First-principles data

We ran BSE on r2SCAN on wolframite-type indium niobate and found that its X-ray linear dichroism (XLD) at the oxygen K edge is 2.64 Mb and its energy of the first O K-edge peak below the conduction band minimum (BSE) is 1.5 eV. We ran r2SCAN+rVV10 on spinel zinc rhodium oxide and found that its calculated energy band gap is 1.38 eV. As measured, ZnRh2O4 (Fd-3m) has a band gap of 2.2 eV (spinel, approximate value). When double perovskite strontium aluminum tantalate (Fm-3m) (start: r²SCAN) is calculated with GW (G0W0@r2SCAN), the calculated energy band gap is 5.97 eV. We ran r²SCAN on BaNd2ZnO5 (I4/mcm) and found that its theoretical density is 7.16 g/cm^3 and its energy above the convex hull of competing phases is -24 meV atom⁻¹. When LiNpSb2 (P4/nmm) is calculated with r²SCAN, the volume is 25.4 Å³ per atom. We ran r2SCAN, with HSE06's ε∞ on Gd5Y3O12 (I2_12_12_1) and found that its static dielectric constant κ is 13.4. When Nb5Ge3 (P63/mcm) is calculated with r2SCAN+rVV10, the formation energy per atom is -0.50 eV per atom. We ran r2SCAN, harmonic on Ga2AlN3 (Imm2) and found that its highest lattice vibrational frequency from the r2SCAN meta-GGA is 815 cm-1, its DFT (r2SCAN) frequency of the lowest-lying period-doubling lattice mode (imaginary taken as negative) is 111 cm-1, its upper-to-lower edge frequency ratio of the lowest phonon band gap (r2SCAN, 1 if no gap) is 1.16 and its volumetric heat capacity at 298 K in the harmonic approximation (r2SCAN) is 2.492 MJ/(m³·K). We ran r²SCAN on Cd2ZnSe2S (Cmc2_1) and found that its net magnetization is 0.00 μB/atom. When Sr3Ga2O6 (I4/mmm) is calculated with Boltzmann equation in r2SCAN, the wave-like tunneling fraction of the lattice thermal conductivity at room temperature from the Boltzmann transport equation with r2SCAN is 9.65 %, the ratio of maximum to minimum directional lattice thermal conductivity at room temperature from the Boltzmann transport equation with the r2SCAN functional is 1.37, the lowest directional κ_L at room temperature (r2SCAN, phonon BTE) is 4.54 W m-1 K-1, the mode-averaged phonon linewidth normalized by frequency at room temperature with the r2SCAN meta-GGA is 3.0 % and the average κ_L (r2SCAN, 300 K) is 5.65 W m-1 K-1. When LiCr(PO4)F (P-1) is calculated with r2SCAN+DMFT at 600 K with no U on the anions, paramagnetic, at long wavelengths, the static electronic refractive index (DFT+DMFT) is 1.74. We ran Boltzmann equation in the hybrid HSE06 on AgCd2AlS4 (I-42m) and found that its relative coherence contribution to the lattice thermal conductivity at room temperature (BTE, HSE06) is 3.14 %, its ratio of κ_L along the most conductive direction to that along the least conductive at room temperature (Boltzmann transport, HSE06) is 1.07, its HSE06-BTE phonon thermal conductivity at room temperature, minimised over all directions is 2.74 W m-1 K-1, its mean relative phonon linewidth at room temperature (BTE, HSE06) is 2.51 % and its HSE06 lattice thermal conductivity κ_lat at room temperature, averaged over x, y and z is 2.9 W m-1 K-1. When La3SbN2 (Pmmn) is calculated with r2SCANh, the net magnetization is 0.00 μB/atom. When AgScS2 (R3m) is calculated with HSE06+D3, of the electrons alone, at long wavelengths, the optical anisotropy Δn is 0.070 and the index of refraction (n) is 2.611. We ran r²SCAN on the (0001) surface of Hf2ZrN (P63/mmc) and found that its surface energy γ is 1.92 J/m². We ran r2SCAN+U on Sr2Co(SeO3)3 (P-1) and found that its formation energy per atom is -1.81 eV per atom. When LiBaScS3 (Cmcm) is calculated with DD-r2SCANH with spin-orbit coupling, the bandgap difference (lowest direct − fundamental, DD-r2SCANH) is 0.26 eV. When AgHg2AlTe4 (I-42m) (temperature: 300, grain: 20, mass of: Hg, mass: 88.8) is calculated with Boltzmann equation in r2SCAN, with Hg's mass set to 88.8, the orientation-averaged phonon thermal conductivity at room temperature from the Boltzmann transport equation using r²SCAN and a modified mass for one element is 0.97 W m-1 K-1, the maximum directional κ_L at room temperature from the r2SCAN phonon Boltzmann transport equation with one element's mass modified is 0.99 W m-1 K-1, the lowest directional κ_L at room temperature (r2SCAN, phonon BTE, mass of one element altered) is 0.93 W m-1 K-1, the ratio of maximum to minimum directional lattice thermal conductivity at room temperature from the Boltzmann transport equation with r2SCAN and an altered atomic mass for one element is 1.07, the mean phonon thermal conductivity of the isotopically pure crystal at room temperature from the Boltzmann transport equation in r2SCAN, with the mass of one element altered is 0.97 W m-1 K-1 and the mean phonon Γ/ω at room temperature (r2SCAN BTE, atomic mass of one species altered) is 5.74 %. We ran Boltzmann equation in r2SCAN on Gd5Te7 (C2/m) (remark: without scattering by electrons or spins; metallic, and in good metals electrons carry most of the heat; the lattice part leaves out scattering by electrons, so may be too high) and found that its r2SCAN anisotropy ratio (max/min) of the lattice thermal conductivity κ_L at room temperature is 1.76, its r2SCAN phonon thermal conductivity κ_ph in the direction of poorest heat conduction at room temperature is 0.99 W m-1 K-1 and its r2SCAN BTE lattice thermal conductivity at room temperature, averaged over x, y and z is 1.35 W m-1 K-1. We ran HSE on CaMo2O4 (Fd-3m) (temperature: 300) and found that its proportion of heat-carrying phonon scattering due to 4-phonon interactions at room temperature (Peierls-Boltzmann equation, HSE06 hybrid functional) is 5.6 % and its phonon MFP at 50% of cumulative κ_L at room temperature from the HSE06 Boltzmann transport equation is 1.7 nm. We ran r²SCAN on the (331) surface of Ba2NiWO6 (Fm-3m) (remark: may be polar) and found that its surface energy γ is 1.18 J/m². When CaCd2 (Imma) is calculated with r2SCAN, with independent particles, the film extinction coefficient at 365 nm is 2.08 and the optical constant n of the film at a wavelength of 365 nm is 1.12. When the (21-30) face of rhodium(III) bromide (P6_3/mcm) is calculated with r2SCAN+U+rVV10, the surface energy γ is 0.14 J/m². We ran HSE on Ba2MnV2O8(OH) (P21/m) (remark: without scattering by spins) and found that its κ_lat (a axis, 300 K, HSE06 BTE) is 1.09 W m-1 K-1, its bb component of the lattice thermal conductivity tensor at room temperature (BTE with HSE06 force constants) is 1.38 W m-1 K-1, its HSE06 lattice thermal conductivity κ_lat in the c direction at room temperature from the phonon Boltzmann equation is 1.20 W m-1 K-1, its orientation-averaged phonon thermal conductivity at room temperature excluding phonon-isotope scattering (BTE with the HSE06 hybrid functional) is 1.20 W m-1 K-1 and its largest eigenvalue of the κ_l tensor at room temperature (HSE06 + BTE) is 1.38 W m-1 K-1.